Calculated properties

formula; space group; method; remark; magnetic moment per atom [μB per atom]
Ag3ZnIn; P213; DFT-PBEsol; -; 0.0
Cu2HgGeTe3Se; Cm, no. 8; r2SCAN+rVV10; -; 0.0
Cr2C; P-31m, no. 162; DFT-r2SCAN; -; 0.0
Sr4Nb3O10; I4/mmm, no. 139; DFT-r2SCAN; -; 0.0
Ta5GeB2; I4/mcm; DFT-r2SCAN; -; 0.0
MnAsO4·H2O; C2/c, no. 15; r2SCAN+U; -; 0.0
Ga8As7P; F-43m; DFT-r2SCAN; -; 0.0
Sc3Ni4Si4; Immm; DFT-r2SCAN; -; 0.0
SiTe2; P-3m1, no. 164; DFT (LDA); -; 0.0
MgGeP2; I-42d; HSE06+D3; -; 0.0
Bi2SeS2; Pnma; r2SCAN+rVV10; -; 0.0
Sb2Si3O9; P63/m; HSE06+D3; -; 0.0
CdGa2S4; I-4, no. 82; HSE06+D3; -; 0.0
ZrO2; Pca21, no. 29; DFT-r2SCAN; -; 0.0
LiPbP3O9; P-1; r2SCANh; -; 0.0
CuHg2GaTe4; I-42m; r2SCAN+rVV10; -; 0.0
Ca3Ga2Ge3O12 garnet; -; r2SCANh; -; 0.0
L12 YPd3; Pm-3m, no. 221; DFT-r2SCAN; -; 0.0
Ti3GeO8; I-42m, no. 121; DFT-HSE06; -; 0.0
Al5C3N; P63/mmc, no. 194; DFT-HSE06; -; 0.0
LiScGe2O6; P21/c, no. 14; DFT-r2SCAN; -; 0.0
Mg3MoO6; R3, no. 146; DFT-r2SCAN; -; 0.0
C-type Er2Si2O7; -; DFT-HSE06; 4f moments left out; 0.0
CaBe2N2; I4/mcm, no. 140; r2SCAN+rVV10; -; 0.0
AgPN2; I-42d, no. 122; r2SCAN+rVV10; -; 0.0
Fe2Pt5; C2/c; DFT-r2SCAN; -; 1.2
orthorhombic Sc2Mo3O12; -; DFT-r2SCAN; -; 0.0
ScAg5; P-62m, no. 189; DFT-r2SCAN; -; 0.0
As4O6; Fd-3m, no. 227; DFT-HSE06; -; 0.0
ReAlGe; P4/nmm, no. 129; r2SCAN+rVV10; -; 0.0
L21 Ni2TaGa; -; DFT-r2SCAN; -; 0.0
Ni2CrSe4; Imma, no. 74; DFT-r2SCAN; -; 0.3